{"formula": "K2CoIO6", "sg": "R3", "xc": "r2SCAN+rVV10", "magnetic moment [Bohr magnetons per atom]": 0.00}
{"formula": "ordered Na0.5Li0.5Cd", "sg": "P4/mmm", "xc": "r2SCAN meta-GGA", "magnetic moment [Bohr magnetons per atom]": 0.00}
{"formula": "NbSbS2", "sg": "P6_3/mmc", "xc": "r2SCAN+rVV10", "magnetic moment [Bohr magnetons per atom]": 0.00}
{"formula": "PtSnGe", "sg": "F-43m", "xc": "DFT (PBEsol)", "magnetic moment [Bohr magnetons per atom]": 0.00}
{"formula": "Rb2TiNF3", "sg": "Imm2", "xc": "r2SCAN meta-GGA", "magnetic moment [Bohr magnetons per atom]": 0.00}
{"formula": "ZrOsH6", "sg": "F-43m", "xc": "r2SCAN meta-GGA", "magnetic moment [Bohr magnetons per atom]": 0.00}
{"formula": "SBr3Cl", "sg": "Pc", "xc": "r2SCAN+rVV10", "magnetic moment [Bohr magnetons per atom]": 0.00}
{"formula": "γ-ammonium bromide", "sg": "P4/nmm", "xc": "r2SCAN+rVV10", "magnetic moment [Bohr magnetons per atom]": 0.00}
{"formula": "AgCa2LaS4", "sg": "Cmmm", "xc": "r2SCAN meta-GGA", "magnetic moment [Bohr magnetons per atom]": 0.00}
{"formula": "Na2PdAs2", "sg": "Cmcm", "xc": "r2SCAN+rVV10", "magnetic moment [Bohr magnetons per atom]": 0.00}
{"formula": "PtAu2Al6", "sg": "I4/mmm", "xc": "r2SCAN meta-GGA", "magnetic moment [Bohr magnetons per atom]": 0.00}
{"formula": "Ba3Mn2Cd4Sb6", "sg": "C2/m", "xc": "r2SCAN+rVV10", "magnetic moment [Bohr magnetons per atom]": 0.00}
{"formula": "Sr3YS4", "sg": "R-3m", "xc": "r2SCAN meta-GGA", "magnetic moment [Bohr magnetons per atom]": 0.00}
{"formula": "Cu2BeZn", "sg": "Fm-3m", "xc": "r2SCAN meta-GGA", "magnetic moment [Bohr magnetons per atom]": 0.00}
{"formula": "ZrNiSiH", "sg": "P3m1", "xc": "r2SCAN meta-GGA", "magnetic moment [Bohr magnetons per atom]": 0.00}
{"formula": "CoNiBeSi", "sg": "P4_2/mmc", "xc": "r2SCAN meta-GGA", "magnetic moment [Bohr magnetons per atom]": 0.26}
{"formula": "NaBiP2Se6", "sg": "P21", "xc": "r2SCAN+rVV10", "magnetic moment [Bohr magnetons per atom]": 0.00}
{"formula": "Tl2FeGaSe4", "sg": "I-42m", "xc": "r2SCAN+rVV10", "magnetic moment [Bohr magnetons per atom]": 0.00}
{"formula": "ThIrPt2", "sg": "P4/mmm", "xc": "r2SCAN meta-GGA", "magnetic moment [Bohr magnetons per atom]": 0.00}
{"formula": "ordered Ca3GeSe1.5S2.5", "sg": "Pm", "xc": "HSE06 hybrid DFT", "magnetic moment [Bohr magnetons per atom]": 0.00}
{"formula": "NaZr2S3Cl3", "sg": "P31m", "xc": "r2SCAN+rVV10", "magnetic moment [Bohr magnetons per atom]": 0.00}
{"formula": "Cu2ZrSeS2", "sg": "Pmma", "xc": "r2SCAN meta-GGA", "magnetic moment [Bohr magnetons per atom]": 0.00}
{"formula": "NaC4N3", "sg": "P-1", "xc": "r2SCAN meta-GGA", "magnetic moment [Bohr magnetons per atom]": 0.00}
{"formula": "BaNi2Si2", "sg": "Cmcm", "xc": "r2SCAN meta-GGA", "magnetic moment [Bohr magnetons per atom]": 0.00}
{"formula": "Pb2SbTe", "sg": "R-3m", "xc": "r2SCAN meta-GGA", "magnetic moment [Bohr magnetons per atom]": 0.00}
{"formula": "LaAcGa2O6", "sg": "R32", "xc": "r2SCAN meta-GGA", "magnetic moment [Bohr magnetons per atom]": 0.00}
{"formula": "ZnGaBiTe", "sg": "R3m", "xc": "r2SCAN+rVV10", "magnetic moment [Bohr magnetons per atom]": 0.00}
{"formula": "ordered Ge0.5Si2.5P2", "sg": "C2/m", "xc": "r2SCAN meta-GGA", "magnetic moment [Bohr magnetons per atom]": 0.00}
{"formula": "half-Heusler ZrIrAs", "xc": "r2SCAN meta-GGA", "magnetic moment [Bohr magnetons per atom]": 0.00}
{"formula": "TlSb2O3I", "sg": "R3", "xc": "r2SCAN+rVV10", "magnetic moment [Bohr magnetons per atom]": 0.00}
{"formula": "LiFeCr2O6", "sg": "R3", "xc": "r2SCAN+U", "remark": "the magnetic order is undecided", "magnetic moment [Bohr magnetons per atom]": 0.10}
{"formula": "Nb2Sb3O8(BO3)", "sg": "P-1", "xc": "r2SCAN meta-GGA", "magnetic moment [Bohr magnetons per atom]": 0.00}